Crystal	Space group	Case	Method	Remark	Result
NbTaFeS6	P1	-	PET-OMat-S+D3(BJ) (machine-learned potential)	-	bulk modulus 58 GPa
Mg2B	P-3m1	(11-20) surface plane, 6.3 Å thin film	PBEsol	-	work function 3.66 eV
CuTeSe	P213	(0 0 1) surface plane, 6.3 Å thin film	r²SCAN	-	work function 5.24 eV
MoNb2HfC4	C2/m	(0 1 0) surface plane, 7.9 Å thin film	HSE06	doubtful: it includes the strain energy of another functional's geometry	surface energy 3.21 J/m2
Ra2ZrO4	I4/mmm	neutral Zr vacancy, 35-atom cell	r2SCAN+D3(BJ)	-	calculated widest gap near the Fermi level 3.490 eV; calculated gap between filled and empty levels 0.000 eV
W3VSe8	Pmm2	-	PBEsol+DMFT	-	largest lasting moment of a d shell in the paramagnet 0.392 μB; largest instantaneous moment of a d shell 1.855 μB
Sc6Te2Se	C2/m	-	HSE06	-	density of states within about 0.2 eV of the Fermi level 0.481 states/eV per atom
Cu4Sc2YLaO8	C2/m	-	r²SCAN	-	calculated band gap 2.62 eV
NiBa3O4	R-3c	oxygen-site nitrogen (next to 6 Ba), 1/16 substitution	r²SCAN	-	net spin moment of the cell 9 μB; largest spin moment on one atom 1.409 μB
Ni3PdCa2As4	P-4m2	palladium-site indium, 1/4 substitution	PBEsol	-	density of states within about 0.4 eV of the Fermi level 0.450 states/eV per atom
Sc6SiTe5	C2/m	(0 1 0) surface plane, 6.1 Å thin film	r²SCAN	-	density of states within about 0.2 eV of the Fermi level 0.493 states/eV per atom
AlFeMn	P4/nmm	-	PBEsol	-	lattice constant a 2.804 Å; lattice constant c 8.715 Å; density 6.679 g/cm³; mean distance to the nearest neighbour 2.393 Å; mean distance from Fe to its 8 nearest neighbours 2.427 Å
ordered SiSbTe1.5S1.5	P1	-	HSE06+D3(BJ)	-	calculated band gap 1.13 eV
Sr3TiFe2O9	P-3m1	-	r²SCAN	doubtful	spin polarisation near the Fermi level 60.59 %
TiIrP	Pnma	neutral Ti-on-Ir antisite, 24-atom cell, from the pure elements	r²SCAN	-	formation energy 0.40 eV
GaAu2Te3	Cc	(0 1 0) surface plane, 13.1 Å thin film	PBEsol	-	density of states within about 0.2 eV of the Fermi level 0.495 states/eV per atom
Sc3Se	Cmcm	-	HSE06	-	calculated band gap 0.00 eV
MoSi2C3	P63mc	-	LAK	-	density of states within about 0.4 eV of the Fermi level 0.282 states/eV per atom
BaPdInSn2	-	(100) film, about 10 Å thick (on the ordered crystal's own axes), with Cd for the outermost In	HSE06	-	work function 3.60 eV
Al2NiO4	I41/amd	aluminum-site tellurium, 1/8 substitution	PBEsol+DMFT	-	largest lasting moment of a d shell in the paramagnet 1.928 μB; largest instantaneous moment of a d shell 1.950 μB
HfZr4C4N	I4/mmm	-	PBEsol	-	density of states within about 0.2 eV of the Fermi level 0.169 states/eV per atom
ordered GaAlSTe1.5Se0.5	P1	-	r²SCAN	-	density 4.248 g/cm³; mean distance to the nearest neighbour 2.363 Å; lattice constant a 6.910 Å; lattice constant b 6.961 Å; lattice constant c 7.036 Å; mean distance from Se to its 3 nearest neighbours 2.470 Å
Sn5Pd2La4	C2/m	(1 1 0) surface plane, 4.3 Å thin film	SOGGA	doubtful: it includes the strain energy of another functional's geometry	surface energy 1.20 J/m2
SrCo2GeP	I4mm	Zn substituting for Ge, 1 in 5	r2SCAN+SOC	doubtful: it includes the strain energy of another functional's geometry	substitution energy 0.85 eV